{"formula": "a free-standing (010) film of 6 cation layers cut from polar orthorhombic (Pca21) HfO2", "case": "polar axis c, with 1 × (O replaced by NH) on each face per 26 Å² cell", "xc": "HSE06 on r2SCAN+rVV10 geometries", "remark": "not checked against measurements; sensitive to the arrangement of H; the k-mesh can miss a band edge", "average bulk-based EA of the two surfaces [eV]": 1.57}
{"formula": "unsupported (101) nanosheet comprising 5 cationic layers of t-Hf0.5Zr0.5O2 (P42/nmc)", "case": "top and bottom each with 1 extra O as peroxide per 45 Å² cell, alternating atomic layers of Hf and Zr, (hkl) in the 3.6 × 3.6 × 5.2 Å setting", "xc": "one-shot HSE06 on r2SCAN+rVV10 orbitals and geometries", "remark": "not checked against measurements; the k-mesh can miss a band edge", "average bulk-based EA of the two surfaces [eV]": 2.92}